First-principles data

Hg3Ga3SbAs2Te3 [Cm]
functional: optB88-vdW
remark: doubtful: it includes the strain energy of another functional's geometry
enthalpy of mixing ΔH_mix from the R3m end members HgGaSbTe and HgGaAsTe: -0.443 meV atom⁻¹